1. Si3C2 [R3m]: DFT (LDA) N(E) within ~0.4 eV of E<sub>F</sub> 0.142 states/eV per atom
2. (001)-oriented ordered Hf<sub>0.5</sub>Ti<sub>0.5</sub>N surface [Pmmn, orthorhombic], 10.5 Å thick: DFT-PBE average nearest-neighbour interatomic distance 2.172 Å, extent of the slab's atomic coordinates along the surface normal 9.206 Å, minimum nearest-neighbour distance 2.152 Å
3. clausthalite (PbSe), (110) facet, 4.4 Å thick: DFT-PBE (remark: doubtful: it includes the strain energy of another functional's geometry) surface energy γ 0.18 J/m2
4. CdCl2-type CoCl2 [R-3m], sheet, 4 layers: r2SCAN+rVV10 maximum local spin moment 2.603 μ_B
5. K<sub>2</sub>AgBi [Cmcm, orthorhombic], germanium replacing bismuth (GeBi), doped with 25% germanium: DFT-HSE06 calculated widest DOS gap near the Fermi level E<sub>F</sub> 0.663 eV, calculated energy gap between occupied and unoccupied states 0.663 eV, net spin magnetization integrated over the cell 1 μ_B, maximum local spin moment 0.252 μ_B
6. Au4In4SnSb3 [Amm2]: DFT-r2SCAN V/N 25.0 Å³/atom
7. (110)-oriented Heusler LiPd<sub>2</sub>Ga surface [Fm-3m, cubic], 10.5 Å thick: DFT-PBE electron work function 4.16 eV
8. Ti<sub>4</sub>NiAl<sub>11</sub> [P4mm, tetragonal], neutral missing titanium atom (VTi) (site 3 of 4), 32-atom simulation cell: DFT-PBE average nearest-neighbor outward relaxation at the defect site -0.081 Å, largest atomic shift in the host crystal 0.168 Å
9. ordered Si<sub>0.875</sub>Ge<sub>0.125</sub> [R3, rhombohedral]: DFT-PBE enthalpy of formation 0.17 eV atom⁻¹
10. ordered Hf<sub>0.5</sub>Zr<sub>0.5</sub>O<sub>2</sub> [Cmmm, orthorhombic], neutral missing zirconium atom (VZr), 24-atom supercell, referenced to the pure elements: MACE-MPA-0 (machine-learned potential) formation energy E<sub>f</sub> 15.86 eV
11. SiC [P3m1], (11-20) surface, 9.3 Å film: DFT-PBE surface energy γ 2.54 J/m2 [experimental value: SiC (phase not stated): mean surface energy = 2.8 J/m² (ceramic)]
12. (001)-oriented MoCo<sub>2</sub>B<sub>4</sub> surface [Immm, orthorhombic], 18.5 Å thick: DFT-PBEsol surface energy γ 2.66 J/m2
13. (11-20)-oriented TlInS<sub>2</sub>-II surface, 7.7 Å thick: DFT-PBEsol E<sub>vac</sub> − E<sub>VBM</sub> 5.51 eV
14. InGaS2 [R3m], sheet, 3 layers: HSE06@PBE calculated E<sub>g</sub>^dir 1.959 eV
15. (11-20)-oriented NiSnSb<sub>2</sub> surface [R3m, rhombohedral], 8.3 Å thick: DFT-r2SCAN (remark: doubtful: it includes the strain energy of another functional's geometry) surface energy γ 0.22 J/m2
16. (110)-oriented zinc-blende Sn<sub>0.5</sub>Ge<sub>0.5</sub> surface, film thickness: 8.8 Å, termination: H: rev-vdW-DF2 electron affinity 4.20 eV
17. (010)-oriented TiSiN<sub>2</sub>O surface [Cc, monoclinic], 11.6 Å thick: DFT-HSE06 electron affinity 2.96 eV
18. (110)-oriented sphalerite-type CdSe surface, 12.9 Å thick: DFT-PBEsol E<sub>vac</sub> − E<sub>VBM</sub> 5.69 eV [experimental value: CdSe (wurtzite, P63mc): ionisation energy = 6.62 eV ((110) face, photothreshold)]
19. NbMo<sub>2</sub>TiN<sub>4</sub> [P2/m, monoclinic], tungsten replacing molybdenum (WMo) (site 2 of 2), doped with 25% tungsten: DFT-r2SCAN N(E) within ~0.4 eV of E<sub>F</sub> 0.328 states/eV per atom
20. CoNiSi<sub>4</sub> [P4/mmm, tetragonal], silver replacing nickel (AgNi), 1 out of 4: RPBE (remark: doubtful: it includes the strain energy of another functional's geometry) substitutional energy 3.22 eV
21. (0001)-oriented K<sub>3</sub>P surface [P6<sub>3</sub>/mmc, hexagonal], 20.3 Å thick: HSE06@PBE calculated band gap 0.80 eV
22. Ga3Al2AsSb4 [Imm2]: DFT-r2SCAN unit cell dimension a 4.293 Å, b lattice parameter 4.298 Å, cell length c 30.11 Å
23. alpha-Ga<sub>2</sub>O<sub>3</sub>: rVV10 calculated E<sub>g</sub>^dir 2.928 eV [experimental value: smallest direct gap = 5.3 eV (α (corundum))]
24. ordered Al<sub>0.5</sub>In<sub>0.5</sub> [P4/mmm, tetragonal]: DFT-PBE (remark: doubtful: the cell and its end members may not have kept one structure) alloy formation energy referenced to the Fm-3m phases of aluminum and indium 182.9 meV per atom
25. VSe<sub>2</sub> [P-3m1, trigonal], sheet, number of layers: 2: vdW-DF-cx (remark: not the ground state) N(E) within ~0.2 eV of E<sub>F</sub> 0.625 states/eV per atom, spin polarization near the Fermi level -7.36 %, maximum local spin moment 0.540 μ_B
26. (010)-oriented Ag<sub>2</sub>CuSn surface [P2<sub>1</sub>/m, monoclinic], 4.6 Å thick: DFT-r2SCAN electron work function 4.41 eV
27. A15 Ta<sub>3</sub>Au [Pm-3n, cubic]: DFT-r2SCAN Hill-averaged shear modulus G<sub>H</sub> 78.66 GPa, E<sub>Hill</sub> 210.4 GPa, second-order elastic constant C<sub>11</sub> 419.7 GPa, second-order elastic constant C<sub>12</sub> 114.0 GPa, second-order elastic constant C<sub>44</sub> 48.71 GPa, Poisson's ratio (Hill) 0.338
28. Bi<sub>2</sub>GaAlO<sub>6</sub> [R3, rhombohedral], magnesium replacing bismuth (MgBi) (site 1 of 2), 1 out of 8: DFT-r2SCAN substitutional energy -1.27 eV
29. monoclinic HfSnTe₄ [P2/m, #10]: DFT-HSE06 calculated band gap 0.00 eV
30. (110)-oriented ordered Hf<sub>0.5</sub>Ti<sub>0.5</sub>Si<sub>2</sub> surface [F222, orthorhombic], 6.3 Å thick: DFT-PBE (remark: doubtful: it includes the strain energy of another functional's geometry) surface energy γ 2.10 J/m2
31. Hf<sub>2</sub>CN [P-3m1, trigonal], titanium replacing hafnium (TiHf), 1 out of 18: MACE-MPA-0 (machine-learned potential) substitutional energy 0.46 eV
32. Hf [Fm-3m, cubic], neutral hafnium self-interstitial (Hf<sub>i</sub>), 27-atom simulation cell: DFT-PBEsol largest atomic shift in the host crystal 1.233 Å